DFT results

W3Ta5 [Cmm2]
functional: r²SCAN
average DOS within approximately ±0.2 eV of the Fermi level: 0.841 states/eV per atom